formula & space group & system & method & remark & isotropic hyperfine coupling to arsenic-75 [MHz] & ⁷⁵As dipolar hyperfine coupling A_dip (A∥ = A_iso + 2A_dip) [MHz] \\
\hline
zinc-blende GaAs & F-43m & As on Ga's site, charge +1, spin 1/2, about Td symmetry, nucleus: As with 3 Ga at 2.47 to 2.48 Å and 1 As at 2.54 Å, with the most spin, mean of 4 alike & r²SCAN on HSE06 geometries & the isotropic part lacks core polarization; in a test radical the isotropic part was over 25% off the all-electron value & 148 & 55.5 \\